Simulation summary

Calculations on an O atom (bonded to 3 Ga; 3.53 Å from the defect) at interstitial H (charge -1; as a hydroxyl; nearest metals Ga at 2.4 Å, Ga at 2.7 Å, Ga at 2.8 Å, Ga at 2.9 Å and Ga at 3.1 Å) in amorphous-phase Ga₂O₃ with r2SCAN meta-GGA (remark: not checked against measurements; a learned potential made the glass; metals trap two of the electrons, and in HSE06 such forms are almost never as stable as charge +1; without the cell's charged background, about 0.2 eV higher per unit of positive charge; with the core hole its sign may differ) yield an O 1s binding energy shift in the initial-state approximation, relative to the O mean in the pristine film of -0.20 eV and an initial-state ΔBE(O 1s) vs. the same atom without the defect of -0.23 eV.
With ωB97M-V//ωB97X-D3(BJ), we obtain for the gas-phase dissociative ionization e⁻ + BMe2I → BMeI⁺ + CH3 + 2 e⁻ (remark: not checked against measurements) a thermodynamic energy threshold E_thr at 0 K of 10.93 eV.
With CCSD(T) with measured sublimation enthalpies, we obtain for MoCl₄(g) + 4 HI(g) → Mo(s) + 2 I2(g) + 4 HCl(g) an enthalpy change of the reaction at 298 K of -0.22 eV.
Calculations on interstitial O in Pd2Si (P-62m) (another low site, O next to 2 Si, 1.75 Å from the nearest ideal Si site) with PBEsol on rescaled r2SCAN geometries (remark: not checked against measurements) yield a relative energy (above r2SCAN's most stable site, which has O next to 2 Si, host Si displaced off the lattice sites; without zero-point energy) of -0.11 eV.
With harmonic transition-state theory on optB88-vdW//rev-vdW-DF2, we obtain for NBN* → BN* + N* on Rh(111) (remark: the same calculation in rev-vdW-DF2 missed its lab check on barriers) a log10 of the forward rate constant in s⁻¹ at 200 °C of 1.6, a log10 of the forward rate constant in s⁻¹ at 300 °C of 3.6, a log10 of the forward rate constant in s⁻¹ at 400 °C of 5.0 and a log10 kb (s⁻¹ per site, unit coverages) at 300 °C of 1.9.
Calculations on the dissociation of BBrI₂ into BBrI and I in the gas phase with PBE0-D3(BJ)//ωB97X-D3(BJ) (remark: not checked against measurements) yield a BDE(0 K) of 3.36 eV.
With scalar-relativistic r2SCAN, we obtain for an isolated Cd⁰–Xe⁰ atom pair (lowest electronic state found, positive if the Xe end is positive) a μ(R = 3.75 Å) of 0.49 D.
With DFT (PBEsol), we obtain for Al_3 cluster on the bare TiN(111) surface with Ti as the outermost layer (lowest form found, unreacted with the surface) (remark: the same calculation in r2SCAN+rVV10 missed its lab check; the slab's magnetism may be an artefact) a −E_form per atom of the adsorbed cluster, relative to isolated adatoms (positive = stable) of 0.44 eV, an excess energy per atom relative to the bulk metal of -0.49 eV and an Eb/n relative to isolated gas-phase atoms (positive = bound) of 4.30 eV.
With HSE06 on r2SCAN geometries, we obtain for an H atom (of a hydroxyl; nearest O at 1.006 and 1.55 Å; its O has Zn at 1.99 Å (which has 4 O), In at 2.17 Å (6 O), In at 2.45 Å (6 O)) at interstitial H (charge -1; as a hydroxyl; nearest metals Ga at 2.5 Å, Zn at 2.6 Å, Zn at 2.7 Å, In at 2.7 Å and Zn at 2.8 Å) in amorphous InGaZnO4 (cooled at 270 K/ps) (remark: such values missed their lab check, which had only other elements; a learned potential made the glass; it may ionize in a larger cell; metals trap two of the electrons, and in HSE06 such forms are almost never as stable as charge +1; includes a lasting rearrangement of the glass) a quadrupolar coupling C_Q(²H) of 0.176 MHz and an asymmetry ηQ of the quadrupole coupling tensor of 0.03.
With transition-state theory on optB88-vdW//r2SCAN+rVV10, we obtain for MoO2Cl2 adsorbed on a full inhibitor layer of ethanol (bound by EtOH + OH* → C2H5O* + H2O; 5.4 per nm²) on amorphous Al2O3 with 7.2 OH per nm² (1.11 nm² cell) (remark: not checked against measurements; one patch of a glass that a learned potential made; the slab has a lower form; with estimated vibrations) an Arrhenius activation energy Ea,des for desorption of the intact molecule, T = 400 °C of 0.90 eV, a log10 k_des (k_des in s⁻¹) for desorption of the intact molecule at 250 °C of 9.5, a log10 k_des (k_des in s⁻¹) for desorption of the intact molecule at 400 °C of 11.4 and a log10 k_des (k_des in s⁻¹) for desorption of the intact molecule at 550 °C of 12.7.
Calculations on gaseous AsI2 (name: arsenic diiodide) with ωB97M-V//ωB97X-D3(BJ) (remark: not checked against measurements; a ground state's spin is unsure; probably a little low, as the bonds to iodine come out too short) yield a vertical detachment energy (VDE) of the anion of 2.14 eV.
With optB88-vdW//rev-vdW-DF2, we obtain for PH3 adsorbed on Ni-terminated δ-Ni2Si(100) (axes b < a < c) (remark: the same calculation in rev-vdW-DF2 missed its lab check) a binding energy to the surface (negative if bound) of -1.51 eV.
With r2SCAN meta-GGA, we obtain for an O atom (bonded to 3 In and 1 Ga; 2.90 Å from the defect) at interstitial H (charge +1; as a hydroxyl; nearest metals Ga at 2.3 Å, In at 2.5 Å, Ga at 2.7 Å, Ga at 2.8 Å and In at 3.1 Å) in amorphous indium-gallium oxide (1:2 In:Ga) (remark: such values missed their lab check; a learned potential made the glass) a ¹⁷O quadrupole coupling C_Q (eQV_zz/h) of -2.01 MHz and an asymmetry ηQ of the quadrupole coupling tensor of 0.56.
Calculations on a substitutional nitrogen impurity (N_O) in an amorphous oxide of In and Ga in the atomic ratio 1:1 (at an O site originally bonded to In at 2.05 Å, In at 2.06 Å, In at 2.09 Å) with HSE06 hybrid DFT (remark: a learned potential made the glass; not checked against measurements, and a related check on crystals missed; one site in one model) yield an ε(+/−) − Ev of 2.13 eV.
With HSE06 on r2SCAN+rVV10 geometries, we obtain for aluminum- and scandium-doped Pca2_1 HfO₂ with the two dopants on 6.25% and 6.25% of the cation sites respectively and 3.12% of the O sites vacant for charge compensation (stress-free, one quasi-random Hf28Al2Sc2O62 cell, lowest unconstrained path found for polarization reversal in 32 formula units) a calculated band-gap energy (at the transition state) of 5.7 eV.
Calculations on a C atom (bonded to 2 O and C) of intact adsorbed acetic acid on hydroxylated (1̄11) surface of monoclinic ZrO₂ with 4.5 bridging OH groups per nm² (coverage 0.75 per nm²) with PBEsol ΔSCF on r2SCAN+rVV10 geometries (remark: not checked against measurements; at best metastable, as a reacted form is lower; a bond of the surface opens; less sure, as electrons probably drifted into a level that the hole pulls down) yield a C 1s core-level shift with respect to C bound to 2 O and another C in gaseous AcOH of -1.58 eV.
Calculations on La on Al's site (3.6 Å into the amorphous Al2O3 from the electrode's outer plane; nearest its centre are La at 0.0 Å, O at 2.3 Å and O at 2.4 Å) in a stack of amorphous Al2O3 between TiN(001) electrodes with 5.2 more O per nm² with PBEsol on r2SCAN geometries (remark: atoms' shifts narrowly missed their lab check; one small model of the interface; the stack has a lower, rebuilt form; includes a wider rearrangement of the stack; atoms move off their sites) yield an O 1s ΔBE due to the defect (initial state, single atom, r = 3.4 Å from the defect centre) of -0.03 eV, an Al 2p ΔBE due to the defect (initial state, single atom, r = 3.5 Å from the defect centre) of -0.05 eV and an O 1s ΔBE due to the defect (initial state, single atom, r = 3.6 Å from the defect centre) of 0.41 eV.
With optB86b-vdW on r2SCAN geometries, we obtain for W diffusing by the vacancy mechanism in hafnium (Hf) (P6₃/mmc) (on Hf's site, paired with a vacancy of Hf) (remark: not checked against measurements) a barrier to migration parallel to the (001) plane of 0.83 eV, an Em (3D), upper bound of 0.97 eV, a highest saddle-point energy for solute jumps, relative to the most stable solute–vacancy pair of 0.83 eV and a vacancy–solute binding energy, positive for attraction of 0.13 eV.
With PBE0-D3(BJ)//ωB97X-D3(BJ), we obtain for the gas-phase dissociation MoO2Cl(NEt2) → MoO2Cl + NEt2 (remark: not checked against measurements) a BDE(0 K) of 3.62 eV.
Calculations on a single In adatom on 1L-WSe₂ (unreacted with the surface) with r2SCAN+rVV10 (remark: this method missed its lab check) yield an energy released on adsorbing a free atom from vacuum (positive if exothermic) of 0.91 eV.
With rev-vdW-DF2, we obtain for Ta(N(CH3)2)3 adsorbed on N-terminated ε-TaN(10-11) (remark: this method missed its lab check) a formation energy taking Ta(s), CH₄(g), NH₃(g) and H₂(g) as the reference states of 1.69 eV.
With optB88-vdW//r2SCAN+rVV10, we obtain for the reaction O-H* + MoOCl4 → O-MoCl4(OH)* on methylated amorphous SiO2 (a model of SiOCH), with 2.8 Si-CH3 and 1.4 OH per nm² (1.45 nm² cell) (remark: not checked against measurements; one patch of a glass that a learned potential made; the slab may have a lower form) a reaction energy to the adsorbed products, relative to the separated reactants of -0.11 eV.
Calculations on the gas-phase reaction SiI3N(CH3)2 → SiI3NCH3 + CH3 with r2SCAN-D4//PBE0-D3(BJ) (remark: not checked against measurements; a structure keeps a stray imaginary mode) yield a molar enthalpy of reaction at 298 K of 315.3 kJ/mol.
With RPBE on rescaled PBEsol geometries, we obtain for a self-supporting film (orientation (0001), thickness 2.97 nm) of cobalt (Co) (P6₃/mmc) (15 atomic layers, 300 K, current along [1-100]) (remark: not checked against measurements) a ballistic-limit G/W of 41.4 G₀/nm, an area-specific ballistic conductance G_bal/A of 1.05 ×10¹⁵ S/m², a per-area ballistic conductance ratio (G/A)/(G/A)_bulk of 1.02, a (σ/τ)/(σ/τ)_bulk at equal constant τ of 1.02 and a percentage of ballistic conductance carried by majority-spin electrons of 44 %.